When monoclinic P21/c HfO2 (001) sandwiched between O-terminated IrO2(100) electrodes under short-circuit conditions (8 cation planes thick, clamped to the polar phase's lattice, twofold axis a along the polar phase's long axis, rutile IrO2 strained to fit the film, abrupt single-domain model) is calculated with r2SCAN+rVV10 (remark: not checked against measurements; the electrode is strained by up to 5.1%; an electrode reconstructed), the magnitude of the normal component of the electric field within the film is 1.6 MV/cm.

When a shorted capacitor of tetragonal (P4mm) PbTiO3 (001) between Ir(001) electrodes (16 cation planes thick, ending in TiO2 below and PbO above, fcc Ir strained to fit the film, abrupt single-domain model, polarized toward the top interface) is calculated with RPBE on r2SCAN+rVV10 geometries (remark: not checked against measurements), the through-thickness electric field in the film (positive along P, negative against it) is 0.8 MV/cm.

We ran RPBE on r2SCAN+rVV10 geometries on a shorted capacitor of wurtzite Ga0.67Sc0.33N (0001) between N-ended HfN(111) electrodes (8 cation planes thick, ordered alloy with zigzag chains of the rarer cation, rock-salt HfN strained to fit the film, abrupt single-domain model) (remark: not checked against measurements; an electrode reconstructed) and found that its through-thickness electric field in the film (positive along P, negative against it) is -8.1 MV/cm.

When the short-circuited ZrN(111)/wz-Ga0.67Sc0.33N(0001)/ZrN(111) heterostructure with each electrode terminated by its N plane (8 cation planes thick, ordered alloy with zigzag chains of the rarer cation, rock-salt ZrN strained to fit the film, abrupt single-domain model) is calculated with r2SCAN+rVV10 (remark: not checked against measurements; an electrode reconstructed), the through-thickness electric field in the film (positive along P, negative against it) is -8.6 MV/cm.